Computed values

[r2SCAN with a full core hole] amorphous mixed oxide of indium, gallium and zinc in the atomic proportions 1:4:1, O atom (of a hydroxyl; neighbours Ga at 1.89 Å (which has 4 O), In at 2.35 Å (6 O), Zn at 2.38 Å (5 O); H at 0.970 Å; 0.97 Å from the defect) at interstitial H (charge +1; as a hydroxyl; nearest metals Ga at 2.4 Å, In at 2.7 Å, Ga at 3.0 Å, Zn at 3.1 Å and Ga at 3.4 Å) (remark: such values missed their lab check; a learned potential made the glass): ΔE_onset (O K-edge XAS, relative to the same atom without the defect) = 2.24 eV, centre-of-gravity shift of the O K-edge absorption spectrum with respect to the same atom in the defect-free cell = 0.89 eV
[LAK with a full core hole on r2SCAN geometries] amorphous mixed oxide of indium, gallium and zinc in the atomic proportions 5:1:6, O atom (of a hydroxyl; neighbours Zn at 2.05 Å (which has 4 O), In at 2.18 Å (6 O), In at 2.22 Å (5 O); H at 1.020 Å; 1.02 Å from the defect) at interstitial H (charge +1; as a hydroxyl; nearest metals Zn at 2.2 Å, In at 2.5 Å, Zn at 2.5 Å, In at 2.5 Å and In at 2.6 Å) (remark: such values missed their lab check; a learned potential made the glass): ΔE_onset (O K-edge XAS, relative to the same atom without the defect) = 1.64 eV, centre-of-gravity shift of the O K-edge absorption spectrum with respect to the same atom in the defect-free cell = 0.95 eV
[r2SCAN with a full core hole] amorphous mixed oxide of indium, gallium and zinc in the atomic proportions 2:1:2, O atom (of a hydroxyl; neighbours Zn at 1.96 Å (which has 4 O), Zn at 2.01 Å (4 O), In at 2.28 Å (6 O); H at 0.981 Å; 0.98 Å from the defect) at interstitial H (charge +1; as a hydroxyl; nearest metals Zn at 2.5 Å, Zn at 2.5 Å, Ga at 2.5 Å, In at 2.7 Å and In at 3.2 Å) (remark: such values missed their lab check; a learned potential made the glass): ΔE_onset (O K-edge XAS, relative to the same atom without the defect) = 2.55 eV, centre-of-gravity shift of the O K-edge absorption spectrum with respect to the same atom in the defect-free cell = 0.70 eV
[r2SCAN with a full core hole] amorphous gallium zinc oxide with an atomic Ga:Zn ratio of 2:1, O atom (of a hydroxyl; neighbours Ga at 1.93 Å (which has 5 O), Zn at 2.18 Å (5 O), Zn at 2.24 Å (5 O); H at 0.971 Å; 0.97 Å from the defect) at interstitial H (charge +1; as a hydroxyl; nearest metals Ga at 2.3 Å, Zn at 2.6 Å, Zn at 2.6 Å, Ga at 3.0 Å and Zn at 3.3 Å) (remark: such values missed their lab check; a learned potential made the glass): ΔE_onset (O K-edge XAS, relative to the same atom without the defect) = 1.91 eV, centre-of-gravity shift of the O K-edge absorption spectrum with respect to the same atom in the defect-free cell = 0.86 eV
[LAK with a full core hole on r2SCAN geometries] amorphous mixed oxide of indium, gallium and zinc in the atomic proportions 10:1:1, O atom (neighbours In at 2.05 Å (which has 5 O), In at 2.09 Å (6 O), In at 2.10 Å (4 O); 2.18 Å from the defect) at an O vacancy (charge +2; the missing O was bonded to 4 In; nearest metals In at 2.2 Å, In at 2.4 Å, In at 2.7 Å, In at 2.8 Å and In at 3.5 Å) (remark: such values missed their lab check; a learned potential made the glass): ΔE_onset (O K-edge XAS, relative to the same atom without the defect) = 0.01 eV, centre-of-gravity shift of the O K-edge absorption spectrum with respect to the same atom in the defect-free cell = 0.01 eV
[r2SCAN with a full core hole] amorphous Ga2O3, O atom (neighbours Ga at 1.83 Å (which has 4 O), Ga at 1.92 Å (4 O), Ga at 1.98 Å (5 O); 1.82 Å from the defect) at an O vacancy (charge +2; the missing O was bonded to 3 Ga; nearest metals Ga at 2.0 Å, Ga at 2.2 Å, Ga at 2.6 Å, Ga at 3.1 Å and Ga at 3.4 Å) (remark: such values missed their lab check; a learned potential made the glass): ΔE_onset (O K-edge XAS, relative to the same atom without the defect) = 0.20 eV, centre-of-gravity shift of the O K-edge absorption spectrum with respect to the same atom in the defect-free cell = -0.12 eV
[r2SCAN with a full core hole] amorphous indium zinc oxide with an atomic In:Zn ratio of 1:5, O atom (neighbours Zn at 1.89 Å (which has 3 O), Zn at 1.94 Å (4 O), Zn at 1.98 Å (4 O), Zn at 2.00 Å (4 O); 3.04 Å from the defect) at an O vacancy (charge +2; the missing O was bonded to 1 In and 3 Zn; nearest metals Zn at 2.4 Å, Zn at 2.5 Å, Zn at 2.7 Å, Zn at 3.1 Å and In at 3.1 Å) (remark: such values missed their lab check; a learned potential made the glass; includes a lasting rearrangement of the glass): ΔE_onset (O K-edge XAS, relative to the same atom without the defect) = -0.10 eV, centre-of-gravity shift of the O K-edge absorption spectrum with respect to the same atom in the defect-free cell = 0.19 eV
[LAK with a full core hole on r2SCAN geometries] amorphous In-Ga oxide (In:Ga = 1:1), O atom (neighbours In at 2.04 Å (which has 5 O), In at 2.06 Å (6 O), In at 2.10 Å (5 O); 2.69 Å from the defect) at an O vacancy (charge 0; the missing O was bonded to 3 In and 1 Ga; nearest metals In at 1.7 Å, Ga at 1.8 Å, In at 2.2 Å, In at 2.6 Å and Ga at 3.0 Å) (remark: such values missed their lab check; a learned potential made the glass): ΔE_onset (O K-edge XAS, relative to the same atom without the defect) = -0.26 eV, centre-of-gravity shift of the O K-edge absorption spectrum with respect to the same atom in the defect-free cell = 0.22 eV
[LAK with a full core hole on r2SCAN geometries] amorphous gallium zinc oxide with an atomic Ga:Zn ratio of 1:1, hydroxyl's O at interstitial H (charge +1) (remark: such values missed their lab check; a learned potential made the glass; some sites include a lasting rearrangement of the glass): O K-edge XANES onset shift vs. the same atom without the defect (max of 32 sites) = 2.70 eV, 1σ(ΔE_onset) for O K-edge absorption over 32 sites = 0.42 eV, mean O K-edge threshold shift with respect to the defect-free structure at the same site, 6 sites bonded to 2 Ga = 1.87 eV, shift in the O K-edge absorption threshold from that of the same atom with no defect, average of the 12 sites with bonds to 1 gallium and 1 zinc atoms = 1.66 eV, shift in the O K-edge absorption threshold from that of the same atom with no defect, average of the 9 sites with bonds to 1 gallium and 2 zinc atoms = 1.78 eV, mean O K-edge threshold shift with respect to the defect-free structure at the same site, 5 sites bonded to 3 Zn = 1.91 eV
[LAK with a full core hole on r2SCAN geometries] amorphous In2O3, O atom (neighbours In at 2.06 Å (which has 4 O), In at 2.10 Å (5 O), In at 2.21 Å (6 O); 2.65 Å from the defect) at an O vacancy (charge +2; the missing O was bonded to 3 In; nearest metals In at 2.1 Å, In at 2.2 Å, In at 2.5 Å, In at 3.4 Å and In at 3.8 Å) (remark: such values missed their lab check; a learned potential made the glass): ΔE_onset (O K-edge XAS, relative to the same atom without the defect) = -0.61 eV, centre-of-gravity shift of the O K-edge absorption spectrum with respect to the same atom in the defect-free cell = 0.01 eV
[r2SCAN with a full core hole] amorphous indium gallium oxide with an atomic In:Ga ratio of 1:2, O atom (neighbours Ga at 1.87 Å (which has 4 O), In at 2.06 Å (7 O), In at 2.18 Å (6 O); 3.84 Å from the defect) at an O vacancy (charge 0; the missing O was bonded to 1 In and 2 Ga; nearest metals Ga at 1.5 Å, In at 1.5 Å, Ga at 2.5 Å, Ga at 3.3 Å and In at 3.4 Å) (remark: such values missed their lab check; a learned potential made the glass): ΔE_onset (O K-edge XAS, relative to the same atom without the defect) = -0.26 eV, centre-of-gravity shift of the O K-edge absorption spectrum with respect to the same atom in the defect-free cell = -0.05 eV
[LAK with a full core hole on r2SCAN geometries] amorphous InGaZnO4 generated with a cooling rate of 3 K/ps, O atom (neighbours In at 2.03 Å (which has 5 O), In at 2.13 Å (5 O), In at 2.20 Å (6 O); 2.76 Å from the defect) at an O vacancy (charge +2; the missing O was bonded to 1 In and 1 Ga; nearest metals In at 2.3 Å, Zn at 2.9 Å, Ga at 3.1 Å, In at 3.2 Å and In at 3.3 Å) (remark: such values missed their lab check; a learned potential made the glass; includes a lasting rearrangement of the glass): ΔE_onset (O K-edge XAS, relative to the same atom without the defect) = -1.60 eV, centre-of-gravity shift of the O K-edge absorption spectrum with respect to the same atom in the defect-free cell = -0.15 eV
[r2SCAN with a full core hole] amorphous mixed oxide of indium, gallium and zinc in the atomic proportions 4:1:1, O atom (neighbours In at 2.10 Å (which has 6 O), In at 2.13 Å (6 O), In at 2.18 Å (5 O), In at 2.39 Å (4 O); 3.07 Å from the defect) at an O vacancy (charge 0; the missing O was bonded to 4 In; nearest metals In at 1.9 Å, In at 2.2 Å, In at 2.3 Å, In at 2.7 Å and In at 3.9 Å) (remark: such values missed their lab check; a learned potential made the glass): ΔE_onset (O K-edge XAS, relative to the same atom without the defect) = -0.89 eV, centre-of-gravity shift of the O K-edge absorption spectrum with respect to the same atom in the defect-free cell = -0.06 eV
[r2SCAN with half a core hole] amorphous indium gallium oxide with an atomic In:Ga ratio of 2:1, O atom (of those within 4 Å) whose 1s level changes most at an O vacancy (charge +2) (remark: such values missed their lab check; a learned potential made the glass; some sites aren't minima in HSE06; some sites include a lasting rearrangement of the glass): site-averaged O K-edge onset shift ΔE_onset (35 sites, relative to the same atom in the defect-free cell) = -0.12 eV, edge-onset shift ΔE in the O K-edge absorption spectrum versus the same atom in the defect-free host, lowest of 35 sites = -1.15 eV, O K-edge XANES onset shift vs. the same atom without the defect (max of 35 sites) = 1.11 eV, 1σ(ΔE_onset) for O K-edge absorption over 35 sites = 0.47 eV, shift in the O K-edge absorption threshold from that of the same atom with no defect, average of the 11 sites with bonds to 2 indium and 1 gallium atoms = -0.27 eV, shift in the O K-edge absorption threshold from that of the same atom with no defect, average of the 7 sites with bonds to 2 indium and 2 gallium atoms = -0.07 eV
[r2SCAN with a full core hole] amorphous mixed oxide of indium, gallium and zinc in the atomic proportions 1:3:6, O atom (neighbours Ga at 1.90 Å (which has 4 O), Zn at 1.99 Å (4 O), Zn at 2.07 Å (4 O), Zn at 2.10 Å (4 O); 2.2 Å from the defect) at an O vacancy (charge +2; the missing O was bonded to 2 Ga and 1 Zn; nearest metals Ga at 2.0 Å, Zn at 2.5 Å, Zn at 3.1 Å, Ga at 3.2 Å and Zn at 3.4 Å) (remark: such values missed their lab check; a learned potential made the glass; includes a lasting rearrangement of the glass): ΔE_onset (O K-edge XAS, relative to the same atom without the defect) = 0.24 eV, centre-of-gravity shift of the O K-edge absorption spectrum with respect to the same atom in the defect-free cell = -0.38 eV
[r2SCAN with half a core hole] amorphous mixed oxide of indium, gallium and zinc in the atomic proportions 2:1:3, O atom (neighbours Ga at 1.93 Å (which has 4 O), In at 2.08 Å (5 O), In at 2.23 Å (6 O); 1.95 Å from the defect) at an O vacancy (charge +2; the missing O was bonded to 3 In and 1 Zn; nearest metals In at 2.1 Å, In at 2.4 Å, In at 2.7 Å, Zn at 2.8 Å and Zn at 3.4 Å) (remark: such values missed their lab check; a learned potential made the glass; includes a lasting rearrangement of the glass): ΔE_onset (O K-edge XAS, relative to the same atom without the defect) = -0.86 eV, centre-of-gravity shift of the O K-edge absorption spectrum with respect to the same atom in the defect-free cell = -0.34 eV
[LAK with a full core hole on r2SCAN geometries] amorphous indium zinc oxide with an atomic In:Zn ratio of 1:3, O atom (of a hydroxyl; neighbours Zn at 2.06 Å (which has 4 O), In at 2.16 Å (5 O), In at 2.30 Å (6 O); H at 1.019 Å; 1.02 Å from the defect) at interstitial H (charge +1; as a hydroxyl; nearest metals Zn at 2.3 Å, Zn at 2.4 Å, In at 2.6 Å, In at 2.8 Å and In at 2.9 Å) (remark: such values missed their lab check; a learned potential made the glass): ΔE_onset (O K-edge XAS, relative to the same atom without the defect) = 1.78 eV, centre-of-gravity shift of the O K-edge absorption spectrum with respect to the same atom in the defect-free cell = 1.30 eV
[r2SCAN with half a core hole] amorphous mixed oxide of indium, gallium and zinc in the atomic proportions 1:1:4, O atom (neighbours Ga at 1.87 Å (which has 4 O), Zn at 2.00 Å (4 O), Zn at 2.07 Å (4 O), Zn at 2.15 Å (4 O); 3.15 Å from the defect) at an O vacancy (charge +2; the missing O was bonded to 1 In, 1 Ga and 2 Zn; nearest metals Zn at 2.6 Å, In at 2.6 Å, Ga at 2.7 Å, Zn at 2.8 Å and Ga at 3.2 Å) (remark: such values missed their lab check; a learned potential made the glass): ΔE_onset (O K-edge XAS, relative to the same atom without the defect) = 0.22 eV, centre-of-gravity shift of the O K-edge absorption spectrum with respect to the same atom in the defect-free cell = -0.17 eV
[r2SCAN with a full core hole] amorphous indium zinc oxide with an atomic In:Zn ratio of 5:1, O atom (neighbours In at 2.08 Å (which has 5 O), In at 2.12 Å (5 O), In at 2.15 Å (6 O); 3.88 Å from the defect) at an O vacancy (charge 0; the missing O was bonded to 3 In; nearest metals In at 1.6 Å, In at 1.7 Å, In at 2.0 Å and In at 3.8 Å) (remark: such values missed their lab check; a learned potential made the glass): ΔE_onset (O K-edge XAS, relative to the same atom without the defect) = -0.23 eV, centre-of-gravity shift of the O K-edge absorption spectrum with respect to the same atom in the defect-free cell = 0.34 eV
[r2SCAN with a full core hole] amorphous Ga-Zn oxide (Ga:Zn = 5:1), O atom (of a hydroxyl; neighbours Ga at 1.87 Å (which has 5 O), Ga at 1.94 Å (5 O); H at 0.994 Å; 0.99 Å from the defect) at interstitial H (charge +1; as a hydroxyl; nearest metals Ga at 2.4 Å, Ga at 2.4 Å, Ga at 2.6 Å, Zn at 2.7 Å and Zn at 3.1 Å) (remark: such values missed their lab check; a learned potential made the glass): ΔE_onset (O K-edge XAS, relative to the same atom without the defect) = 1.77 eV, centre-of-gravity shift of the O K-edge absorption spectrum with respect to the same atom in the defect-free cell = 1.77 eV
[r2SCAN with a full core hole] amorphous In-Zn oxide (In:Zn = 1:1), O atom (of a hydroxyl; neighbours Zn at 1.98 Å (which has 4 O), In at 2.15 Å (5 O), Zn at 2.20 Å (4 O); H at 1.004 Å; 1.0 Å from the defect) at interstitial H (charge +1; as a hydroxyl; nearest metals Zn at 2.5 Å, Zn at 2.5 Å, In at 2.6 Å, Zn at 2.9 Å and Zn at 2.9 Å) (remark: such values missed their lab check; a learned potential made the glass): ΔE_onset (O K-edge XAS, relative to the same atom without the defect) = 2.25 eV, centre-of-gravity shift of the O K-edge absorption spectrum with respect to the same atom in the defect-free cell = 0.85 eV
[r2SCAN with half a core hole] amorphous indium zinc oxide with an atomic In:Zn ratio of 2:1, O atom (neighbours Zn at 1.96 Å (which has 4 O), In at 2.16 Å (5 O), In at 2.31 Å (5 O), In at 2.38 Å (6 O); 2.37 Å from the defect) at an O vacancy (charge +2; the missing O was bonded to 4 In; nearest metals In at 2.0 Å, In at 2.1 Å, In at 2.3 Å, In at 2.6 Å and In at 3.4 Å) (remark: such values missed their lab check; a learned potential made the glass): ΔE_onset (O K-edge XAS, relative to the same atom without the defect) = -0.44 eV, centre-of-gravity shift of the O K-edge absorption spectrum with respect to the same atom in the defect-free cell = 0.01 eV
[r2SCAN with a full core hole] amorphous In-Ga oxide (In:Ga = 3:1), O atom (neighbours Ga at 1.98 Å (which has 4 O), In at 2.15 Å (5 O), In at 2.22 Å (5 O), In at 2.27 Å (5 O); 2.7 Å from the defect) at an O vacancy (charge 0; the missing O was bonded to 4 In; nearest metals In at 1.5 Å, In at 2.2 Å, In at 2.2 Å, In at 2.5 Å and In at 3.7 Å) (remark: such values missed their lab check; a learned potential made the glass): ΔE_onset (O K-edge XAS, relative to the same atom without the defect) = -0.65 eV, centre-of-gravity shift of the O K-edge absorption spectrum with respect to the same atom in the defect-free cell = -0.05 eV
[LAK with a full core hole on r2SCAN geometries] amorphous gallium zinc oxide with an atomic Ga:Zn ratio of 1:2, O atom (of a hydroxyl; neighbours Zn at 1.97 Å (which has 4 O), Zn at 2.01 Å (5 O), Zn at 2.05 Å (4 O); H at 0.980 Å; 0.98 Å from the defect) at interstitial H (charge +1; as a hydroxyl; nearest metals Zn at 2.3 Å, Zn at 2.4 Å, Ga at 2.5 Å, Zn at 2.5 Å and Zn at 2.6 Å) (remark: such values missed their lab check; a learned potential made the glass): ΔE_onset (O K-edge XAS, relative to the same atom without the defect) = 2.67 eV, centre-of-gravity shift of the O K-edge absorption spectrum with respect to the same atom in the defect-free cell = 1.06 eV
[r2SCAN with half a core hole] amorphous gallium zinc oxide with an atomic Ga:Zn ratio of 1:5, O atom (neighbours Zn at 2.00 Å (which has 4 O), Zn at 2.01 Å (4 O), Zn at 2.05 Å (4 O), Zn at 2.06 Å (4 O); 2.86 Å from the defect) at an O vacancy (charge +2; the missing O was bonded to 1 Ga and 3 Zn; nearest metals Zn at 2.2 Å, Zn at 2.4 Å, Zn at 2.8 Å, Ga at 2.9 Å and Ga at 3.1 Å) (remark: such values missed their lab check; a learned potential made the glass; includes a lasting rearrangement of the glass): ΔE_onset (O K-edge XAS, relative to the same atom without the defect) = 0.05 eV, centre-of-gravity shift of the O K-edge absorption spectrum with respect to the same atom in the defect-free cell = -0.14 eV
[r2SCAN with a full core hole] amorphous mixed oxide of indium, gallium and zinc in the atomic proportions 4:2:3, O atom (neighbours Ga at 1.93 Å (which has 3 O), Zn at 2.06 Å (5 O), In at 2.11 Å (6 O), In at 2.30 Å (6 O); 3.07 Å from the defect) at an O vacancy (charge 0; the missing O was bonded to 1 In, 1 Ga and 1 Zn; nearest metals Ga at 1.7 Å, Zn at 1.9 Å, In at 2.4 Å, Zn at 3.0 Å and Zn at 3.5 Å) (remark: such values missed their lab check; a learned potential made the glass): ΔE_onset (O K-edge XAS, relative to the same atom without the defect) = -0.31 eV, centre-of-gravity shift of the O K-edge absorption spectrum with respect to the same atom in the defect-free cell = 0.07 eV
[r2SCAN with a full core hole] amorphous indium zinc oxide with an atomic In:Zn ratio of 1:2, O atom (neighbours Zn at 1.92 Å (which has 4 O), Zn at 1.97 Å (4 O), Zn at 1.99 Å (4 O), In at 2.22 Å (6 O); 3.55 Å from the defect) at an O vacancy (charge 0; the missing O was bonded to 4 Zn; nearest metals Zn at 1.6 Å, Zn at 1.7 Å, Zn at 1.8 Å, Zn at 2.4 Å and Zn at 3.4 Å) (remark: such values missed their lab check; a learned potential made the glass): ΔE_onset (O K-edge XAS, relative to the same atom without the defect) = 0.01 eV, centre-of-gravity shift of the O K-edge absorption spectrum with respect to the same atom in the defect-free cell = 0.07 eV
[LAK with a full core hole on r2SCAN geometries] amorphous In-Ga oxide (In:Ga = 1:5), O atom (neighbours Ga at 1.83 Å (which has 4 O), Ga at 1.95 Å (5 O), In at 2.07 Å (4 O); 2.74 Å from the defect) at an O vacancy (charge +2; the missing O was bonded to 1 In and 2 Ga; nearest metals Ga at 2.2 Å, Ga at 2.4 Å, Ga at 2.8 Å, Ga at 2.8 Å and In at 2.9 Å) (remark: such values missed their lab check; a learned potential made the glass): ΔE_onset (O K-edge XAS, relative to the same atom without the defect) = 0.07 eV, centre-of-gravity shift of the O K-edge absorption spectrum with respect to the same atom in the defect-free cell = 0.02 eV
[r2SCAN with a full core hole] amorphous mixed oxide of indium, gallium and zinc in the atomic proportions 3:2:1, O atom (neighbours Ga at 1.87 Å (which has 4 O), Zn at 1.95 Å (4 O), In at 2.07 Å (4 O); 3.2 Å from the defect) at an O vacancy (charge +2; the missing O was bonded to 1 In and 2 Ga; nearest metals In at 1.9 Å, Ga at 2.2 Å, Ga at 2.7 Å, Ga at 3.4 Å and Ga at 3.5 Å) (remark: such values missed their lab check; a learned potential made the glass; includes a lasting rearrangement of the glass): ΔE_onset (O K-edge XAS, relative to the same atom without the defect) = 0.84 eV, centre-of-gravity shift of the O K-edge absorption spectrum with respect to the same atom in the defect-free cell = -0.38 eV
[r2SCAN with a full core hole] amorphous mixed oxide of indium, gallium and zinc in the atomic proportions 2:3:1, O atom (neighbours Ga at 1.85 Å (which has 4 O), Zn at 2.02 Å (4 O), Ga at 2.15 Å (6 O), In at 2.17 Å (5 O); 3.77 Å from the defect) at an O vacancy (charge +2; the missing O was bonded to 1 In, 2 Ga and 1 Zn; nearest metals In at 2.0 Å, Ga at 2.0 Å, Zn at 2.2 Å, Ga at 2.4 Å and Ga at 3.4 Å) (remark: such values missed their lab check; a learned potential made the glass; includes a lasting rearrangement of the glass): ΔE_onset (O K-edge XAS, relative to the same atom without the defect) = 0.81 eV, centre-of-gravity shift of the O K-edge absorption spectrum with respect to the same atom in the defect-free cell = -0.22 eV
[r2SCAN with a full core hole] amorphous mixed oxide of indium, gallium and zinc in the atomic proportions 3:1:2, O atom (of a hydroxyl; neighbours Ga at 1.86 Å (which has 5 O), In at 2.11 Å (6 O); H at 1.015 Å; 1.01 Å from the defect) at interstitial H (charge +1; as a hydroxyl; nearest metals Ga at 2.3 Å, In at 2.7 Å, In at 2.7 Å, In at 2.9 Å and In at 2.9 Å) (remark: such values missed their lab check; a learned potential made the glass; includes a lasting rearrangement of the glass): ΔE_onset (O K-edge XAS, relative to the same atom without the defect) = 1.39 eV, centre-of-gravity shift of the O K-edge absorption spectrum with respect to the same atom in the defect-free cell = 1.50 eV
[LAK with a full core hole on r2SCAN geometries] amorphous mixed oxide of indium, gallium and zinc in the atomic proportions 1:1:2, O atom (neighbours Ga at 1.83 Å (which has 4 O), Zn at 1.92 Å (4 O), Zn at 1.92 Å (4 O); 3.45 Å from the defect) at an O vacancy (charge +2; the missing O was bonded to 4 Zn; nearest metals Zn at 2.2 Å, Zn at 2.5 Å, Zn at 2.6 Å, Ga at 3.3 Å and Ga at 3.6 Å) (remark: such values missed their lab check; a learned potential made the glass): ΔE_onset (O K-edge XAS, relative to the same atom without the defect) = -0.55 eV, centre-of-gravity shift of the O K-edge absorption spectrum with respect to the same atom in the defect-free cell = 0.20 eV